DFT results

[r²SCAN+D3(BJ)] CaMgAsI [R-3m], on the lattice of CaMgSbI: lowest optical phonon at the zone centre (negative if imaginary) = 35.98 cm⁻¹
[WC] PbTiZn2O6 [R3]: lowest optical phonon at the zone centre (negative if imaginary) = 115.3 cm⁻¹